Simulation summary

Within BEEF-vdW, AgLiNb2Pd2 in Amm2 is found to have a N(E) within ~0.2 eV of EF of 0.831 states/eV per atom.

Ag4Zn2Al in Cmmm was studied in HSE03 (remark: doubtful), where its N(E) within ~0.2 eV of EF equals 0.260 states/eV per atom.

Within rSCAN, TiTa2Mo in Fm-3m is found to have a N(E) within ~0.2 eV of EF of 1.443 states/eV per atom and an average band velocity magnitude at EF of 4.511 10⁵ m/s.

Within HSE12s, Mo4TaW3 in Pmmm (at the lattice parameters of TaNb3Mo4) is found to have a N(E) within ~0.2 eV of EF of 0.431 states/eV per atom.